Computed values

Compound & Space group & System & Functional & Remark & Result \\
\hline
H-terminated Si₀.₅Ge₀.₅(100)-(2×1) (one H per dimer atom) & - & surface Si atom (bonded to H, Ge and Si, and to C of the adsorbate; 0.1 Å below the adsorbate-free surface's top heavy atom) beside reacted InMe3 (split into CH3In (on Ge) and 2 × CH3 (on Si)), 0.82 nm⁻² coverage & r2SCAN on r2SCAN+rVV10 geometries & one random arrangement of the alloy; other products may be lower & Bader atomic charge q(Si) in the electronic ground state 1.40 e; Q_Bader of Si (final state, incl. core-hole charge) 0.26 e \\
TiF₃ adsorbate on Al₃Ti(110), Al-terminated & - & - & detailed balance with unit sticking on r2SCAN+rVV10//rev-vdW-DF2 & the same calculation in rev-vdW-DF2 missed its lab check on binding energies; may include the slab's own magnetism & log10(k_des/s⁻¹) at 200 °C -10.6; log10(k_des/s⁻¹) at 300 °C -5.6; log10(k_des/s⁻¹) at 400 °C -2.1 \\
the gas-phase dissociative electron attachment e⁻ + GeBr4 → GeBr3 + Br⁻ & - & - & CCSD(T)//ωB97X-D3(BJ) & not checked against measurements & reaction threshold energy from thermochemistry at 0 K -0.17 eV \\
reaction RhCp(CO)* → Rh(Cp)* + CO* on Si-terminated MnP-type RhSi(011) (axes b < a < c) & - & - & r2SCAN+rVV10//rev-vdW-DF2 & the same calculation in rev-vdW-DF2 missed its lab check & reaction barrier measured from the adsorbed reactant 0.04 eV \\
interstitial H in amorphous In-Ga-Zn oxide (In:Ga:Zn = 3:1:1) & - & 168-atom sample no. 4, Fermi level at the conduction band minimum, against ½H2 & HISS & a learned potential made the glass; not checked against measurements & formation energy E^f[X^q] of the lowest-energy site, q = +1 -0.62 eV; minimum formation energy across sites in the -1 charge state, excluding non-hydride configurations at -1 0.61 eV \\
tungsten carbide (WC) & P-6m2 & interstitial Ni atom & DFT-r2SCAN & - & QTAIM atomic charge q(Ni) -0.33 e; magnetic moment on the Ni atom 0.0 μ_B; relaxation volume ΔV_rel 12.8 Å³; minimum Ni-C distance 1.83 Å; minimum Ni-W distance 2.33 Å \\
CCHCHCC on the Al/Co-terminated (110) surface of CoAl & - & - & rev-vdW-DF2 & this method missed its lab check & energy of formation from CH₄(g) and H₂(g) 5.80 eV \\
silicon-I & - & N on a lattice site, charge state +1 & DFT-HSE06 & - & N–Si distance to the 4 nearest Si neighbors 2.03 Å; longitudinal force constant ΦL(N–Si) for the 4 Si atoms nearest to N 1.9 eV/Å² \\
IGZO (InGaZnO₄) & P2/m & pair made of a missing Ga atom and an Al-on-Ga substitution, Ga and Zn ordered in rows, charge -2, spin 1/2, about Cs symmetry, nucleus: Al with 5 O at 1.81 to 1.91 Å, part of the defect, 1.83 Å from the atom with the most spin & r2SCAN on HSE06 geometries & the isotropic part lacks core polarization & a_iso(²⁷Al) -27.7 MHz; axial part b of the aluminum-27 hyperfine interaction (A∥ = A_iso + 2b) 0.57 MHz \\
amorphous Al2O3 with 7.2 OH per nm² & - & reaction pyrrole → NC4H4* + H* (by N-H scission), 1.11 nm² cell & HSE06-D3(BJ)//r2SCAN+rVV10 & not checked against measurements; one patch of a glass that a learned potential made; the slab has a lower form & reaction energy from the separated reactants to the adsorbed products 0.24 eV \\
free-standing (011) slab of nonpolar orthorhombic (Pbcn) Hf₀.₅Zr₀.₅O₂ with 7 cation layers & - & indexed with a = 4.9 Å, b = 5.7 Å, c = 5.2 Å, alternating Hf/Zr layers, no adsorbates & r2SCAN+rVV10 & not checked against measurements & ⟨M–O⟩ bond length of 2-coordinated O at the higher-vacuum-level termination 1.98 Å; average Bader charge of 2-fold cation-coordinated oxygen at the higher-vacuum-level surface -1.25 e; ⟨M–O⟩ bond length of 3-coordinated O at the higher-vacuum-level termination 2.07 Å; average Bader charge of 3-fold cation-coordinated oxygen at the higher-vacuum-level surface -1.32 e \\
the reaction IrCl(CO)3* + SiCl3* → Ir(CO)3* + SiCl4* on Si-terminated IrSi(011) (axes b < a < c) & - & - & harmonic transition-state theory on r2SCAN+rVV10//rev-vdW-DF2 & the same calculation in rev-vdW-DF2 missed its lab check on barriers; the surface itself rearranges; only an estimate, as no saddle converged & log10 of the site-normalized forward rate constant in s⁻¹ at unit coverages, 200 °C -7.3; log10 of the site-normalized forward rate constant in s⁻¹ at unit coverages, 300 °C -3.7; log10 of the site-normalized forward rate constant in s⁻¹ at unit coverages, 400 °C -1.2; log₁₀(k_−1/s⁻¹), reverse step, per site with θ = 1 for each reacting adsorbate, T = 300 °C 4.7 \\
bare W(110) surface & - & reaction C4H11OSi* → CH3* + C3H8OSi* at a full inhibitor layer of methoxytrimethylsilane (bound by SiMe3(OMe) → SiC4H11O* + ½ H2; 2.7 per nm²), 1.48 nm² supercell & transition-state theory on optB88-vdW//r2SCAN+rVV10 & r2SCAN+rVV10 missed its lab check on layers' densities and losses; a product that is written as adsorbed lies loose; other bonds change too; some of the layer's molecules broke further as it was packed; the products may lie far above their lowest places & decadic logarithm of the reverse reaction rate constant, k in s⁻¹, at 250 °C 6.5 \\
SiCl₃CH₃* → SiCl₂CH₃* + Cl* on the Si-terminated C54-TiSi₂(111) surface & - & - & harmonic transition-state theory on r2SCAN+rVV10//rev-vdW-DF2 & the same calculation in rev-vdW-DF2 missed its lab check on barriers & log10 k_fwd (s⁻¹) at 200 °C 3.4; log10 k_fwd (s⁻¹) at 300 °C 5.0; log10 k_fwd (s⁻¹) at 400 °C 6.0; log₁₀(k_−1/s⁻¹), reverse step, per site with θ = 1 for each reacting adsorbate, T = 300 °C 2.1; log₁₀ of the surface reaction probability per collision from the gas phase at 300 °C -8.1 \\
gaseous AsHI⁺ & - & singlet, cation of: hydridoiodoarsenic & ωB97X-D3(BJ) & - & As–H distance 1.523 Å; As–I distance 2.374 Å; θ_H-As-I 95 ° \\
c-CH₂CH₂CH₂CHCH on Al₃Sc(111) with mixed Al/Sc termination & - & - & optB88-vdW//rev-vdW-DF2 & the same calculation in rev-vdW-DF2 missed its lab check on binding energies & ΔG of adsorption at 200 °C and a pressure of 10 Pa, harmonic adsorbate model 0.47 eV; ΔG of adsorption at 300 °C and a pressure of 10 Pa, harmonic adsorbate model 0.74 eV; ΔG of adsorption at 400 °C and a pressure of 10 Pa, harmonic adsorbate model 1.02 eV \\
SiH3(NMe2) adsorbed on dried amorphous SiO2, with strained, exposed Si and 1.4 free OH per nm² & - & coverage 0.69 per nm², reacted: split into SiC2H8N (on O) and H (on Si), 1 Si-H bond opened & ωB97M-V//r2SCAN+rVV10 & the same calculation in r2SCAN+rVV10 missed its lab check; one small patch, and a learned potential made the glass; the surface is metastable, as it has a lower form; other products may be lower & E_ads for reactive adsorption from the gas phase (negative if exothermic) -3.31 eV \\
LiNi₂P₂ & I4/mmm & r²SCAN geometry & PBEsol + Boltzmann transport with a constant relaxation time & the same calculation in r2SCAN missed its lab check on Hall coefficients for a constant mean free path; a component's sign depends on the scattering that is assumed & normal Hall coefficient at 295 K (low field along a, negative for n-type conduction) -1.39 ×10⁻¹⁰ m³/C; low-field ordinary RH (295 K, H ∥ c) 0.046 ×10⁻¹⁰ m³/C; ordinary Hall effect (OHE) coefficient averaged over orientations at 295 K (weak field, negative for electrons) -0.914 ×10⁻¹⁰ m³/C \\
gaseous MoCl4(NEtMe) & - & name: tetrachloro(ethylmethylamido)molybdenum & binary-encounter-Bethe (BEB) theory on Hartree-Fock orbitals with an ωB97M-V threshold & not checked against measurements; its ionization threshold is unsure; Hartree-Fock's electronic state may differ from DFT's & electron-impact TICS at 10 eV 0.130 Å²; electron-impact TICS at 12 eV 0.684 Å²; electron-impact TICS at 15 eV 3.25 Å²; electron-impact TICS at 20 eV 8.98 Å²; electron-impact TICS at 30 eV 17.2 Å²; electron-impact TICS at 50 eV 24.2 Å² \\
thermal ALD process for Mo₃Si with MoBr₄ as the first precursor and SiH₂I₂ as the second reactant on Si-terminated Mo₃Si(110) & - & doses: 10 Pa for 2 s then 100 Pa for 10 s, with 5 s purges & a mean-field microkinetic model on rev-vdW-DF2 (worse than guessing on published processes) & this model missed its lab check; growth from the precursor alone may be false; some by-products' volatility is assumed; by-products leave only because the model's crowding weakens their binding; self-limited growth, off the film's composition & net growth per cycle of molybdenum at a deposition temperature of 100 °C 4.9 atoms/nm²; net growth per cycle of silicon at a deposition temperature of 100 °C 9.8 atoms/nm²; net growth per cycle of molybdenum at a deposition temperature of 200 °C 8.1 atoms/nm²; net growth per cycle of silicon at a deposition temperature of 200 °C 16 atoms/nm² \\
cubic indium oxide & - & Na-on-In substitution, charge -1, spin 1/2, on the In site with 6 O at a mean 2.18 Å, about C1 symmetry, nucleus: In with 6 O at 2.08 to 2.40 Å, 2.4 Å from the atom with the most spin & DFT-HSE06 & this charge is never the stable one; the isotropic part lacks core polarization & ¹¹⁵In isotropic hyperfine constant -218 MHz; anisotropic ¹¹⁵In hyperfine interaction constant b (A∥ = a + 2b) 2.96 MHz \\
the reaction Co(CH2CHCH2)(CO)3* → Co(CO)3* + CH2CHCH2* on Co/Si-terminated CoSi(100) & - & - & r2SCAN+rVV10//rev-vdW-DF2 & the same calculation in rev-vdW-DF2 missed its lab check; the slab's lower magnetic state isn't used & apparent activation energy relative to the gas-phase reactant -1.00 eV \\
V_O near an interface of HfO₂/SiO₂/Si(001) & - & interface 2: first SiO₂/HfO₂ interface, depth in amorphous HfO₂: 4.5 Å, nearest neighbors of site: 3 Hf & TASK & one site in one model; shallow levels aren't counted; a lower structure may be missing & defect charge stable across the Si bandgap 2 e \\
pristine Cu(111) & - & ordered monolayer of the alkyne C14H26 (R-C≡CH → RCC* + ½ H2, R = dodecyl), molecular coverage 3.64 nm⁻², 1 per periodic cell & r2SCAN+rVV10 on rev-vdW-DF2 geometries & not checked against measurements & energy change per molecule on reaction of the gas with the uncoated surface (negative if energy is released) -1.97 eV; surface work function prior to functionalisation 4.95 eV \\
Ta & Im-3m & in shear on (110) along [001], other stresses relaxed & DFT-PBEsol & the same calculation in r2SCAN missed its lab check; in r2SCAN an instability sets in before the peak & τ_ideal (true shear stress, first peak) 17.4 GPa \\
β-Si3N4(0001) with 6.0 NH2 and 6.0 NH per nm² & - & etch step (*N)2(*NH)Si(NH2) + HF(g) → (*N)2SiF(NH2)···*NH2 (HF adding across the Si-N back bond (to *NH)), 1.50 nm² cell & r2SCAN+rVV10 & the saddle covers only part of the step & Bader charge of the reacting Si atom in the activated complex 3.21 e; Bader charge of the reacting N atom in the activated complex -1.83 e; Bader charge of the reacting F atom in the activated complex -0.84 e; Bader charge of the reacting H atom in the activated complex 0.51 e \\
molybdenum phosphide (MoP) & P-6m2 & free-standing (0001) nanofilm (thickness 1.11 nm), thickness 7 atomic layers, two Mo-terminated surfaces, plus an ordered top-side N adlayer, areal density 5.5 at./nm² & DFT-r2SCAN & not checked against measurements & nitrogen adsorption energy ΔE_ads per adatom (referenced to ½ N₂, negative if favorable, without zero-point correction) -2.04 eV \\
B-doped wurtzite Al₀.₆₇Sc₀.₃₃N with B on 12.5% of cation sites & - & unstressed, disorder represented by a single Al₂₆Sc₁₆B₆N₄₈ quasirandom cell & DFT-HSE06 & the same calculation in r2SCAN+rVV10 missed its lab check & electromechanical coupling coefficient k_t² 17.3 % \\
[Ni(H₂O)₆]²⁺(aq) + NH₂OH(aq) ⇌ [Ni(NH₂OH)(H₂O)₅]²⁺(aq) + H₂O & - & ligand, in any protonation state: hydroxylamine & ωB97M-V/SMD//B3LYP-D4 with 12 explicit outer waters & this method missed its lab check; the method's mean absolute error on like measurements is 1.8 log units & base-10 logarithm of the binding constant K at 25 °C 3.4; ΔrG° at 25 °C -19.3 kJ/mol \\
organosilicate glass (SiCOH) with 25% of its bridges as Si-CH₂-Si (Si₃₂C₁₆O₄₈H₃₂ model) & - & reaction Si-O + H2O → Si-OH + H-O of one molecule with one Si-O bond, attack on the Si of an SiO4 unit at one 1.63 Å bond chosen for a low saddle point, leaving O shared by 2 Si with a bridging angle of 134° & r2SCAN+rVV10 & barely checked against measurements; the glass is a bond-switching model; probably about 0.2 eV too low, to judge by coupled cluster on molecules & transition-state energy relative to the gas-phase molecule and pristine glass 0.84 eV; ETS − E(lowest state of the molecule beside the bond) 1.35 eV \\
elementary step CH₃NC(CH₃)(O)NCH₃* → Me-amd* + O* on Ni(111) (Me-amd = N,N'-dimethylacetamidinate) & - & Me-amd: N,N'-dimethylacetamidinate & rev-vdW-DF2 & not checked against measurements & ΔE_rxn (species adsorbed separately) -1.27 eV \\
Hf₃Cu₄Ge₂ & P-62m & r²SCAN geometry & r2SCAN + Boltzmann transport with a constant mean free path & not checked against measurements & three-axis-averaged transverse orbital Δρ/ρ(0) at Bℓ = 100 T nm (ℓ the mean free path) 2.2 %; three-axis-averaged transverse orbital Δρ/ρ(0) at Bℓ = 1000 T nm (ℓ the mean free path) 63 %; longitudinal orbital MR ratio [ρ(B) − ρ(0)]/ρ(0) at Bℓ = 100 T nm, three-axis mean 0.85 %; longitudinal orbital MR ratio [ρ(B) − ρ(0)]/ρ(0) at Bℓ = 1000 T nm, three-axis mean 13 % \\